First-principles data

Pb4C3Ge (P-43m) was studied in r2SCAN, where its E_f equals 1.2 eV/atom.
Within r2SCAN+D3(BJ), Au2CuClBr2 (P3m1) (remark: doubtful: it includes the strain energy of another functional's geometry) is found to have an E_f of -0.1 eV/atom.
NaSn2 (Fd-3m) was studied in PBEsol, where its E_f equals 0.0 eV/atom. Measurements on NaSn2 (phase not stated) find a formation enthalpy of -20 kcal/mol (298 K).
Within SCAN, Y2Sc2InN5 (C2/m) (remark: doubtful: it includes the strain energy of another functional's geometry) is found to have an E_f of -1.6 eV/atom.
ordered In0.8Ga0.2Sb0.4As0.6 (R3m) was studied in PET-OMat-S (machine-learned potential), where its E_f equals -0.2 eV/atom.
Within PET-OMat-S (machine-learned potential), ordered AlP0.5Sb0.5 (R-3m) is found to have an E_f of -0.1 eV/atom.
Within PET-OMat-S (machine-learned potential), Au2B3 (P63/mmc) is found to have an E_f of 0.7 eV/atom.
Within MACE-MPA-0+D3(BJ) (machine-learned potential), AlGa2N3 (P3m1) is found to have an E_f of -0.9 eV/atom.
RhCo (P3m1) (P3m1 configuration, 12% heteroatomic pairs) was studied in PW91 (remark: doubtful: it includes the strain energy of another functional's geometry), where its E_f equals 0.1 eV/atom.
W2MoSnS8 (P-6m2) was studied in MACE-MPA-0 (machine-learned potential) (remark: doubtful: it includes the strain energy of another functional's geometry), where its E_f equals -0.6 eV/atom.
Within PBEsol, YNbO4 (yttrium niobate) (P-4m2) is found to have an E_f of -3.1 eV/atom.
Within optB88-vdW, Mg2NbTe2 (P63/mmc) (remark: doubtful: it includes the strain energy of another functional's geometry) is found to have an E_f of 0.3 eV/atom.
Within r2SCAN, Hf2NbO6 (P-3m1) is found to have an E_f of -3.4 eV/atom.
Within PBEsol, Ti2V2Mn2FeCo (P4mm) is found to have an E_f of -0.3 eV/atom.
RuNiAg2 (R3m) was studied in PBE, where its E_f equals 0.3 eV/atom.
MgZnO2 (P-4m2) was studied in PBE+D3(BJ) (remark: doubtful: it includes the strain energy of another functional's geometry), where its E_f equals -2.1 eV/atom.
BaSb2 (Pa-3) was studied in PBE+D3 (remark: doubtful: it includes the strain energy of another functional's geometry), where its E_f equals -0.3 eV/atom.
CoNiGeSi (Pm) was studied in RPBE, where its E_f equals -0.3 eV/atom.
ordered CuIn0.5Al0.5O2 (P-3m1) was studied in PBE+D3 (remark: doubtful: it includes the strain energy of another functional's geometry), where its E_f equals -1.5 eV/atom.
Co2NiAg2CuAl6 (Pmm2) was studied in PBE (remark: doubtful: it includes the strain energy of another functional's geometry), where its E_f equals -0.3 eV/atom.
TiSiC2 (P63mc) was studied in BLYP (remark: doubtful: it includes the strain energy of another functional's geometry), where its E_f equals -0.2 eV/atom.
Within PBE, LuPb2AsO6 (P4/mmm) is found to have an E_f of -1.5 eV/atom.
Mg2CuCd (Fm-3m) was studied in LDA, where its E_f equals -0.1 eV/atom.
Within SevenNet-l3i5 (machine-learned potential), L12 NbZn3 is found to have an E_f of -0.2 eV/atom.